We ran DFT-HSE06 on TaIr (space group P4/mmm, No. 123) (remark: without LO-TO splitting) and found that its highest zone-center phonon is 179 cm-1.